DFT results

At the DFT (PBE) level, a (110) slab of ordered K$_{0.5}$Rb$_{0.5}$Au (#225) (slab thickness = 8.7 Å) shows an IP of 3.61 eV. According to PBE+D3(BJ), a sheet of CdCl2 (R-3m) (1 layer) has an IP of 7.98 eV.